With r2SCAN+rVV10, we obtain for the reaction W-O + H2 → W-H + H-O of one molecule with one W-O bond in amorphous WO3 (at one 1.7 Å bond picked for a low product, with the attacked W bonded to 4 O, and the leaving O to 1 W, before the molecule comes) (remark: a learned potential made the glass; its cells are open ones, with large voids) an atoms-in-molecules (AIM) charge on the W undergoing attack of 2.89 e and a Bader charge q(O) of the leaving atom of -0.84 e.